According to HSE06, ZnZrSb<sub>2</sub>O<sub>8</sub> (P2) has a calculated smallest direct gap of 4.28 eV.